[vdW-DF-cx] omeiite (OsAs2) (Pnnm): ΔH_f = -0.22 eV/atom